DFT results

- copper(II) selenite [Pbca, no. 61]: r2SCAN+U E_hull 0.0 meV per atom, ρ 4.91 g/cc
- Y4Cu3Ga [R-3m, no. 166]: r2SCAN enthalpy of formation -0.3 eV/atom
- K3Y2PuS6 [C2/m, no. 12]: r2SCAN+rVV10 volume magnetization μ0M 0.19 T
- CrFe2Rh2 [C2/c, no. 15]: r2SCAN site-projected magnetic moment of Cr -2.97 Bohr magnetons, site-projected magnetic moment of Fe 3.11 Bohr magnetons, site-projected magnetic moment of Rh 0.51 Bohr magnetons